Simulation summary

At the DFT-r2SCAN level, a copper dopant on a silver site (CuAg) (site 1 of 2) in Ag2HgBr2I2 [C2, no. 5] (1 out of 10) shows an energy of substitution of 0.22 eV. According to HSE06+D3(BJ), a bromine dopant on a sulfur site (BrS) in MoSTe [Pnma, no. 62] (1 out of 8) (remark: doubtful: it includes the strain energy of another functional's geometry) has an energy of substitution of 1.78 eV. At the r²SCAN+rVV10 level, Ni substituting for Co (next to 9 Co and 3 Rh) in RhCo2Ag [P3m1] (1 in 18) (remark: doubtful: it includes the strain energy of another functional's geometry) shows an energy of substitution of 0.01 eV. According to DFT-HSE06, a cobalt dopant on a silicon site (CoSi) (site 4 of 10) in SnGe2Si5 [P3m1, no. 156] (1 out of 30) has an energy of substitution of 2.35 eV. According to MACE-MPA-0 (machine-learned potential), a phosphorus dopant on a germanium site (PGe) (site 5 of 5) in Sn6CGe5 [P1, no. 1] (1 out of 10) has an energy of substitution of -0.09 eV. According to DFT-r2SCAN, Mn substituting for Nb in NbCoAl [I4mm] (1 in 9) (remark: doubtful: the cells may be in different spin or electronic states, so their differences needn't come from the stated change) has an energy of substitution of 0.06 eV. According to PET-OMat-S (machine-learned potential), an indium dopant on an aluminum site (InAl) in Sc2AlN [P63/mmc, no. 194] (1 out of 8) has an energy of substitution of -0.28 eV. At the HSE06+D3(BJ) level, a sulfur dopant on an iodine site (S_I) (next to 3 Mg) in Mg2VI6 [P-1, no. 2] (1 out of 24) shows an energy of substitution of 1.59 eV. According to DFT-PBEsol, a silicon dopant on an aluminum site (SiAl) (next to 4 Al and 8 Ta) in Ta5Al3 [Cmmm, no. 65] (1 out of 12) has an energy of substitution of -0.33 eV. According to DFT (LDA), a bismuth dopant on a tin site (BiSn) in ZnAl2SnN4 [Pm, no. 6] (1 out of 4) (remark: doubtful: it includes the strain energy of another functional's geometry) has an energy of substitution of 3.26 eV. At the DFT-r2SCAN level, a barium dopant on a strontium site (BaSr) in SrFe2OSe2 [Pmmn, no. 59] (1 out of 4) (remark: not the ground state) shows an energy of substitution of -0.02 eV. At the HSE06+D3(BJ) level, an aluminum dopant on a tungsten site (AlW) in 2H-tungsten diselenide (1 out of 8) shows an energy of substitution of 3.11 eV. According to DFT-PBEsol, a lead dopant on a tin site (PbSn) in Cd3SnSe4 [I-42m, no. 121] (1 out of 4) has an energy of substitution of -0.32 eV. At the DFT-PBEsol level, a gold dopant on a nickel site (AuNi) in IrNi [R-3m, no. 166] (1 out of 16) shows an energy of substitution of 0.88 eV. At the DFT-PBEsol level, a tin dopant on a germanium site (SnGe) (next to 1 Al and 3 Ge) in AlGeP [P3m1, no. 156] (1 out of 8) shows an energy of substitution of 0.52 eV. According to BEEF-vdW, a selenium dopant on a phosphorus site (SeP) in LaNiP [P63/mmc, no. 194] (1 out of 12) has an energy of substitution of 0.01 eV. According to DFT-HSE06, a bismuth dopant on an arsenic site (BiAs) (site 1 of 2) in Y8SiAs4S3 [R-3m, no. 166] (1 out of 8) has an energy of substitution of 1.86 eV. At the DFT-r2SCAN level, a phosphorus dopant on an oxygen site (PO) (site 2 of 4) in ScCu4In3O8 [P2/m, no. 10] (1 out of 16) shows an energy of substitution of 5.04 eV. At the DFT-HSE06 level, a silicon dopant on a carbon site (SiC) in Y2CS [R-3m, no. 166] (1 out of 7) shows an energy of substitution of 0.69 eV. At the rSCAN level, a tin dopant on an aluminum site (SnAl) in Ta3Al2C [P4132, no. 213] (1 out of 8) (remark: doubtful: it includes the strain energy of another functional's geometry) shows an energy of substitution of 1.35 eV. According to DFT-PBEsol, a silicon dopant on an indium site (SiIn) (site 8 of 8) in In8PAs3Sb4 [Pmm2, no. 25] (1 out of 16) (remark: doubtful) has an energy of substitution of 0.96 eV. According to DFT-PBEsol, Zr substituting for Ca in Ca2MnPd3As4 [P-4m2] (1 in 8) has an energy of substitution of 1.15 eV. According to DFT-PBEsol, V substituting for Ru (site 1 of 2) in PbSnRu2O6 [R3] (1 in 6) (remark: doubtful) has an energy of substitution of -4.55 eV. At the r²SCAN+D3(BJ) level, a zinc dopant on an aluminum site (ZnAl) (4-fold site) in dicalcium aluminate [Fmmm, no. 69] (1 out of 8) shows an energy of substitution of 5.85 eV. According to DFT-HSE06, an yttrium dopant on a magnesium site (YMg) in MgCdZnO3 [C2/m, no. 12] (1 out of 6) (remark: doubtful: it includes the strain energy of another functional's geometry) has an energy of substitution of -1.26 eV. At the BEEF-vdW level, a zinc dopant on an aluminum site (ZnAl) in CoAl2 [P4/mmm, no. 123] (1 out of 16) (remark: doubtful: it includes the strain energy of another functional's geometry) shows an energy of substitution of 0.43 eV. At the SevenNet-0 (machine-learned potential) level, a barium dopant on an yttrium site (BaY) in YNbNi2Sn2 [R3m, no. 160] (1 out of 4) shows an energy of substitution of 1.88 eV. At the r²SCAN+SOC level, a bismuth dopant on a germanium site (BiGe) (next to 8 Pd and 1 Zr) in ZrPd3Ge2 [Pmc21, no. 26] (1 out of 8) (remark: doubtful: it includes the strain energy of another functional's geometry) shows an energy of substitution of 0.96 eV. At the LAK level, an aluminum dopant on an indium site (AlIn) (site 1 of 3) in In3Ga2P5 [Cm, no. 8] (1 out of 9) (remark: doubtful: it includes the strain energy of another functional's geometry) shows an energy of substitution of -0.63 eV. At the r²SCAN+D3(BJ) level, Se substituting for Te (6-fold site) in hexagonal Sb2Te [P-3m1] (1 in 12) shows an energy of substitution of -0.22 eV. According to PET-MAD-S 1.6+D3(BJ) (machine-learned potential), a phosphorus dopant on a tin site (PSn) (next to 2 Ge and 2 Sn) in Sn2GeSi [I212121, no. 24] (1 out of 16) has an energy of substitution of 0.46 eV. At the r²SCAN-L level, a tin dopant on an aluminum site (SnAl) (next to 6 Al, 3 Ta and 3 Zr) in Zr3Ta3Al2C4 [P3m1, no. 156] (1 out of 6) (remark: doubtful: it includes the strain energy of another functional's geometry) shows an energy of substitution of -0.08 eV.